Calculated properties

Q: What does PBEsol ΔSCF on r²SCAN+rVV10 geometries give for an O atom (in ClH2OSi; bonded to H and Si; donating an H bond to O) of the adsorbed product of the step O-SiHCl2* + H2O → O-SiHCl(OH)* + HCl (earlier: SiHCl3 binds at O-H and loses Cl as HCl) on non-crystalline SiO2 carrying 4.1 OH per nm² of surface (coverage 0.69 per nm²) (remark: its lab check passed, but had no case like this; one small patch, and a learned potential made the glass; the surface is metastable, as it has a lower form; the product may have lower forms)?
A: The O 1s XPS peak position on a binding-energy scale zeroed at the adsorbate-free surface's vacuum level and calibrated with one measured line is 538.21 eV and the O 1s binding energy shift relative to the substrate peak is 0.05 eV.